Computed values

According to HSE06 ΔSCF on r²SCAN+rVV10 geometries, a surface Hf atom (bonded to 3 O and 4 F, and to O of the adsorbate; 2.1 Å below the adsorbate-free surface's top heavy atom) beside intact adsorbed MoO2Cl2 on fluorinated monoclinic HfO2(-111) with a surface F density of 18.3 × 10¹⁴ cm⁻² (adsorbed at an areal density of 0.76/nm²) (remark: its lab check passed, but had no case like this; the surface is metastable, as it has a lower form; its calibration, in a metal, may not carry over; a bond of the surface opens; less sure for a transition metal in a compound) has a core-level Hf 4f7/2 binding energy (from the vacuum level of the adsorbate-free surface, calibrated to one measured line) of 24.85 eV.